First-principles data

- zeta-Fe2N-type W2C(001) surface, 5.2 Å film: DFT (PBEsol) (remark: doubtful) density of states within about 0.2 eV of the Fermi level 0.376 states/eV per atom
- Na2Li2InVO6 (Cm): DFT (PBEsol) (remark: doubtful: the cell and its end members may not have kept one structure) energy of mixing from Li4InVO6 and Na4InVO6 in the Cm structure 60.85 meV/atom
- Sb2Se2Te (R3m), sheet, 2 layers: DFT-LDA (remark: doubtful) electron affinity 5.10 eV
- SnS2, ultrathin sheet: DFT-LDA electron affinity 5.41 eV
- CdZnSn2O6 (R3), neutral Sn vacancy (site 2 of 2), 40-atom cell: DFT (PBE) mean outward shift of the defect site's first shell of neighbours 0.298 Å, largest shift of a host atom 0.474 Å
- AlBNP (P-6m2), Si substituting for Al, 11.1% Si: DFT-LDA (remark: doubtful) net spin moment of the cell 0.000 μB, largest spin moment on one atom 0.000 μB
- Al5PAs3Sb (Imm2): HSE06 hybrid DFT calculated widest gap near the Fermi level 1.772 eV, calculated gap between filled and empty levels 1.772 eV
- ordered Al0.5In0.5N (R3m): DFT (PBEsol) calculated widest gap near the Fermi level 0.821 eV, calculated gap between filled and empty levels 0.821 eV [observed: Al0.5In0.5N (alloy, wurtzite, P63mc): optical gap = 2.56 eV (film, sputtered on sapphire, degenerate n-type 10^20-10^21 cm-3, Burstein-Moss shifted)]